PBEsol on HSE06 geometries predicts that the complex formed by Se on a lattice site and Ga on a lattice site in diamond cubic Si (Fd-3m) (charge 0, spin 1/2, about C3v symmetry, nucleus: Si with 4 Si at 2.36 Å, 5.84 Å from the atom with the most spin, mean of 3 alike) (remark: probably depends on the cell's size; the isotropic part lacks core polarization) has an isotropic part of the ²⁹Si hyperfine tensor of -18.6 MHz and an anisotropic ²⁹Si hyperfine constant b (A∥ = a + 2b) of -0.25 MHz.